Computed values

crystal	space group	method	remark	enthalpy of mixing ΔH$_{mix}$ from the P2/m end members LaYTl$_2$S$_4$ and LaYTl$_2$Te$_4$ [meV per atom]
LaYTl2TeS3	Pm	vdW-DF-cx	doubtful: it includes the strain energy of another functional's geometry	30.00